DFT results

With PET-OMat-S (machine-learned potential), we obtain for Rb4NCl [C2/m, monoclinic] (remark: doubtful: it relaxed to a cell whose proportions differ from the given one's by over 8%) a formation energy of -0.35 eV/atom.